Simulation summary

YPd4P2 [P42/mnm] / DFT-r2SCAN / a: 7.668 Å / unit cell dimension c: 3.807 Å
scheelite-type CaMoO4 [I41/a], As substituting for O, 1 in 16 / DFT-HSE06 / a: 5.496 Å / unit cell dimension c: 11.85 Å / average distance from the dopant site to its nearest neighbor: 2.333 Å / relative change in mean atomic volume: 12.58 %
NaFeS2O8 [C2/m], Mn substituting for Fe (Mn_{Fe}), 1-in-4 replacement / DFT-r2SCAN (remark: not the ground state) / a: 7.958 Å / b-axis lattice constant: 5.218 Å / unit cell dimension c: 7.093 Å / ⟨d⟩ from the doped site to its 6 NNs: 2.011 Å / relative change in mean atomic volume: -0.314 %
titanite-type CaGe2O5 [C2/c], Cr substituting for Ge (Cr_{Ge}) (6-fold site), 1-in-8 replacement / DFT-HSE06 / a: 6.594 Å / b-axis lattice constant: 8.788 Å / unit cell dimension c: 6.931 Å / ⟨d⟩ from the doped site to its 6 NNs: 1.912 Å / relative change in mean atomic volume: 0.422 %
Cr5Pt3 [Cmmm], Au substituting for Pt (Au_{Pt}) (next to 8 Cr and 4 Pt), 1-in-12 replacement / DFT-PBEsol (remark: doubtful) / a: 7.316 Å / b-axis lattice constant: 7.676 Å / unit cell dimension c: 3.814 Å / ⟨d⟩ from the doped site to its 12 NNs: 2.695 Å / relative change in mean atomic volume: 0.688 %
Mg2Si [Pnma], Sb substituting for Si, 1 in 16 / DFT-r2SCAN / a: 7.045 Å / b-axis lattice constant: 4.215 Å / unit cell dimension c: 8.013 Å / ⟨d⟩ from the doped site to its 9 NNs: 2.986 Å / relative change in mean atomic volume: 1.437 %
ZnInAlTe4 [I-4] / DFT-r2SCAN / a: 6.198 Å / unit cell dimension c: 11.99 Å
RuIr3 [P4/mmm] / DFT-r2SCAN / a: 2.707 Å / unit cell dimension c: 7.658 Å
Nb6CN5 [P-6m2], Sn substituting for Nb (Sn_{Nb}) (site 1 of 3), 1-in-24 replacement / DFT-r2SCAN / a: 2.976 Å / unit cell dimension c: 17.31 Å / ⟨d⟩ from the doped site to its 6 NNs: 2.390 Å / relative change in mean atomic volume: 0.945 %
La2Pd3AgP4 [C222], Cu substituting for Pd (Cu_{Pd}) (4-fold site), 1-in-9 replacement / DFT-r2SCAN / a: 6.165 Å / b-axis lattice constant: 6.178 Å / unit cell dimension c: 9.677 Å / ⟨d⟩ from the doped site to its 4 NNs: 2.506 Å / relative change in mean atomic volume: -0.267 %
In6GaP7 [R3] / DFT-r2SCAN / a: 10.92 Å / unit cell dimension c: 10.12 Å
In5Al2As7 [I-4m2] / DFT-r2SCAN / a: 4.229 Å / unit cell dimension c: 41.87 Å